Computed values

PET-MAD-S 1.6 (machine-learned potential) predicts that Ag₂PbSiO₄ in I-4 (at 4 GPa) has a volume of 13.9 Å³/atom.
DFT-LDA predicts that BaLuTe₂Br in P4/mmm has a hole mass (harmonic mean over directions) of 0.313 m_e, a shear modulus (Hill average) of 22.39 GPa, a Young's modulus (Hill average) of 57.63 GPa, an elastic constant C11 of 95.71 GPa and an elastic constant C12 of 22.52 GPa.
r²SCAN gives In6GaBi in P4/mmm (-1.5% biaxial strain in the (100) plane) a lattice constant c of 8.796 Å, a density of 7.666 g/cm³, a mean distance to the nearest neighbour of 3.204 Å, a shortest distance from Ga to its first shell of neighbours of 3.144 Å, a longest distance from Ga to its first shell of neighbours of 3.453 Å and a strain normal to the (100) plane of 2.750 %.
MACE-MPA-0 (machine-learned potential) predicts that AlCrRh₄Ga₂ in P4/mmm (at 9 GPa) has a volume of 13.3 Å³/atom.
GGA-PBEsol predicts that Ba₂Sr₂Zn in I4/mmm has a calculated band gap of 0.00 eV.
DFT-LDA gives LuNiIn₂ in Cmcm a density of states within about 0.2 eV of the Fermi level of 0.428 states/eV per atom.
MACE-MPA-0 (machine-learned potential) predicts that SrCd₆Zn₄ in P-6m2 has an elastic constant C44 of 15.99 GPa, a Poisson's ratio (Hill average) of 0.349, a longitudinal speed of sound in a polycrystal of 2.941 km/s, a transverse speed of sound in a polycrystal of 1.415 km/s and an elastic Debye temperature of 169.2 K.
r²SCAN+SOC gives L12 PuAl₃ (remark: not the ground state) a largest orbital moment on one atom, in size of 1.591 μB.
r²SCAN predicts that TiGeSi₂O₈ in Pm has a volume of 8.8 Å³/atom.
DFT-LDA gives C12H12S4 in P21/c a hole mass (harmonic mean over directions) of 0.688 m_e.
r²SCAN predicts that ordered Hg₀.₄Cd₀.₆Se₀.₈Te₀.₂ in Imm2 (-1% biaxial strain in the (100) plane) has a volume of 30.1 Å³/atom.
HSE predicts that IrPtPd₄Au₂ in I4/mmm (remark: doubtful: the average over energy may be far from the value at the Fermi level itself, and can even change the other way) has a density of states within about 0.2 eV of the Fermi level of 0.560 states/eV per atom.
HSE06+D3(BJ) predicts that C₁₀H₁₂O₈ in P-1 (at 4.5 GPa) (remark: doubtful) has a hole mass (harmonic mean over directions) of 3.497 m_e.
r²SCAN gives TaIr6Ni2 in C2/m a density of states within about 0.2 eV of the Fermi level of 1.018 states/eV per atom.
Measurements on unstrained YCo5 (CaCu5 type, P6/mmm) find an ordered moment of 1.74 μB (for Co, neutron diffraction). GGA-PBEsol gives YCo₅ in P6/mmm (+1% uniaxial strain along [11-20]) a density of states within about 0.2 eV of the Fermi level of 1.578 states/eV per atom, a spin polarisation near the Fermi level of -76.85 %, a largest spin moment on one atom of 1.470 μB, an energy relative to the unstrained cell of 0.584 meV/atom and a uniaxial stress, positive in tension of 1.434 GPa.
GGA-PBEsol gives ScHf₂In₃ in Cmmm a formation energy of -0.30 eV/atom.